Computed values

## C10H16Cl2N2O4 (P21/c)
r2SCAN+rVV10 results
⟨q_Bader⟩(C): 0.48 e
⟨q_Bader⟩(H): 0.18 e
⟨q_Bader⟩(O): -1.21 e
⟨q_Bader⟩(N): -1.15 e
⟨q_Bader⟩(Cl): -0.27 e

## tetragonal La4Al3O10 (I4/mmm)
DFT (r2SCAN) results
⟨q_Bader⟩(La): 2.00 e
⟨q_Bader⟩(Al): 2.59 e
⟨q_Bader⟩(O): -1.58 e

## tetragonal Ta2FeRh9 (P4/mmm)
DFT (r2SCAN) results
⟨q_Bader⟩(Ta): 1.61 e
⟨q_Bader⟩(Fe): 0.77 e
⟨q_Bader⟩(Rh): -0.44 e

## CsMo3Se3 (P63/m)
r2SCAN+rVV10 results
⟨q_Bader⟩(Cs): 0.80 e
⟨q_Bader⟩(Mo): 0.65 e
⟨q_Bader⟩(Se): -0.91 e

## monoclinic La2(CN2)3 (C2/m)
DFT (r2SCAN) results
⟨q_Bader⟩(La): 2.18 e
⟨q_Bader⟩(C): 1.76 e
⟨q_Bader⟩(N): -1.60 e

## trigonal HfVAt6 (P-31m)
r2SCAN+rVV10 results
⟨q_Bader⟩(Hf): 1.88 e
⟨q_Bader⟩(V): 1.11 e
⟨q_Bader⟩(At): -0.50 e

## Sr6Al7O16F (I-42d)
DFT (r2SCAN) results
⟨q_Bader⟩(Sr): 1.63 e
⟨q_Bader⟩(Al): 2.56 e
⟨q_Bader⟩(O): -1.68 e
⟨q_Bader⟩(F): -0.87 e

## hexagonal ScHfTi (P-6m2)
DFT (r2SCAN) results
⟨q_Bader⟩(Sc): 1.01 e
⟨q_Bader⟩(Hf): -0.47 e
⟨q_Bader⟩(Ti): -0.54 e

## C15H13N3O5 (P-1)
r2SCAN+rVV10 results
⟨q_Bader⟩(C): 0.13 e
⟨q_Bader⟩(H): 0.21 e
⟨q_Bader⟩(O): -0.75 e
⟨q_Bader⟩(N): -0.32 e

## cubic AuSb (Fm-3m)
DFT (r2SCAN) results
⟨q_Bader⟩(Au): -0.56 e
⟨q_Bader⟩(Sb): 0.56 e

## Zr3Ni2In3 (P-62m)
DFT (r2SCAN) results
⟨q_Bader⟩(Zr): 1.42 e
⟨q_Bader⟩(Ni): -1.29 e
⟨q_Bader⟩(In): -0.56 e

## ScMnSi2 (Pbam)
DFT (r2SCAN) results
⟨q_Bader⟩(Sc): 1.52 e
⟨q_Bader⟩(Mn): 0.05 e
⟨q_Bader⟩(Si): -0.78 e

## hexagonal Mg10Ag3Ga3 (P-62m)
DFT (r2SCAN) results
⟨q_Bader⟩(Mg): 1.47 e
⟨q_Bader⟩(Ag): -2.46 e
⟨q_Bader⟩(Ga): -2.44 e

## monoclinic CuNb4Te2Se6 (C2/m)
r2SCAN+rVV10 results
⟨q_Bader⟩(Cu): 0.53 e
⟨q_Bader⟩(Nb): 1.37 e
⟨q_Bader⟩(Te): -0.50 e
⟨q_Bader⟩(Se): -0.84 e

## monoclinic Na2U3Po6 (C2/m)
r2SCAN+rVV10 results
⟨q_Bader⟩(Na): 0.84 e
⟨q_Bader⟩(U): 1.63 e
⟨q_Bader⟩(Po): -1.09 e

## orthorhombic MoMnB2 (Amm2)
DFT (r2SCAN) results
⟨q_Bader⟩(Mo): 0.76 e
⟨q_Bader⟩(Mn): 0.73 e
⟨q_Bader⟩(B): -0.75 e

## triclinic CuMg2TeO6 (P1)
r2SCAN+U results
⟨q_Bader⟩(Cu): 1.28 e
⟨q_Bader⟩(Mg): 1.76 e
⟨q_Bader⟩(Te): 3.40 e
⟨q_Bader⟩(O): -1.37 e

## tetragonal Ca3Pt2Ag (P4/mmm)
DFT (r2SCAN) results
⟨q_Bader⟩(Ca): 1.36 e
⟨q_Bader⟩(Pt): -1.53 e
⟨q_Bader⟩(Ag): -1.02 e

## orthorhombic Mg8Pt2Si (Immm)
DFT (r2SCAN) results
⟨q_Bader⟩(Mg): 1.50 e
⟨q_Bader⟩(Pt): -4.41 e
⟨q_Bader⟩(Si): -3.20 e

## rhombohedral LaPd4CuZn2 (R-3m)
DFT (r2SCAN) results
⟨q_Bader⟩(La): 1.51 e
⟨q_Bader⟩(Pd): -0.61 e
⟨q_Bader⟩(Cu): 0.22 e
⟨q_Bader⟩(Zn): 0.35 e

## rhombohedral Y2MnFe (R3m)
r2SCAN+rVV10 results
⟨q_Bader⟩(Y): 1.05 e
⟨q_Bader⟩(Mn): -0.90 e
⟨q_Bader⟩(Fe): -1.21 e

## orthorhombic Y3ThP4 (Cmmm)
DFT (r2SCAN) results
⟨q_Bader⟩(Y): 1.84 e
⟨q_Bader⟩(Th): 2.00 e
⟨q_Bader⟩(P): -1.88 e

## SrGaIrO5 (C2/c)
DFT (r2SCAN) results
⟨q_Bader⟩(Sr): 1.66 e
⟨q_Bader⟩(Ga): 1.92 e
⟨q_Bader⟩(Ir): 2.10 e
⟨q_Bader⟩(O): -1.14 e

## WS8Cl6 (P-1)
r2SCAN+rVV10 results
⟨q_Bader⟩(W): 2.49 e
⟨q_Bader⟩(S): 0.02 e
⟨q_Bader⟩(Cl): -0.44 e